Computed values

Formula, Symmetry, Method, Remark, Result
Ta₂W₃Ru₄, P3̄m1, GGA-PBEsol, without LO-TO splitting, highest phonon wavenumber at q = 0 (without LO–TO splitting) 193 cm-1
Sr2CaSnTe2Se2, P2/m, GGA-PBEsol, -, vL (polycrystal) 3.910 km/s; polycrystalline transverse sound velocity 2.235 km/s; θD from the mean sound velocity 235.2 K
Ga4PAs2Sb, I-4, SevenNet-0 (machine-learned potential), -, volume per atom 24.2 A^3/atom
MgAg₂GeTe₄, I4̄2m, HSE, -, calculated smallest direct gap 0.817 eV